First-principles data

Sc at the fcc Ir Σ5 (210)[001] symmetric tilt GB (areal solute density 1/0.83 nm⁻²) was studied in PBEsol (remark: the same calculation in r2SCAN missed its lab check), where its segregation energy from a substitutional site in bulk Ir (negative if bound) (most stable site) equals -0.81 eV.